Computed values

## (110) Ni$_{2}$CuAl$_{3}$ surface (P4/mmm), slab thickness = 4.1 Å
r²SCAN results
work function: 4.82 eV

## Pt2Pd2Sn, (100) film, about 9 Å thick ({100} on the underlying tetragonal axes), with Ni for the outermost Pd
GGA-PBEsol results
work function: 4.91 eV

## PuCu2Si2 (I4/mmm), (100) surface, 3.9 Å film
PBEsol+SOC results
remark: not the ground state
work function: 4.11 eV

## Au2Ag2SnBi (I4mm), (100) surface, 8.3 Å film
r²SCAN results
work function: 4.26 eV

## (110) Ru$_{2}$Ir$_{3}$Zn surface (P4/mmm), slab thickness = 3.8 Å
HSEsol results
work function: 5.27 eV

## Pd8AgZn2 (C2/m), (100) surface, 6.5 Å film
GGA-PBEsol results
work function: 4.83 eV

## (001) BaNiGe surface (Cmce), slab thickness = 7.7 Å
r2SCAN+rVV10 results
work function: 4.06 eV

## (110) CoNi$_{2}$Zn surface (P4/mmm), slab thickness = 7.1 Å
r²SCAN results
work function: 4.68 eV

## PdSe (P42/mmc), (101) surface, 12.7 Å film
r²SCAN results
work function: 5.37 eV

## Co4Ga3Ge (P4/mmm), (110) surface, 10.0 Å film
r²SCAN results
remark: doubtful
work function: 4.62 eV

## (001) Ca$_{2}$Pd$_{6}$Ga surface (C2/m), slab thickness = 17.6 Å
GGA-PBEsol results
work function: 4.94 eV

## (10$\bar{1}$1) Y$_{4}$RuIr$_{2}$ surface (R$\bar{3}$m), slab thickness = 8.1 Å
r2SCAN+D3(BJ) results
work function: 2.66 eV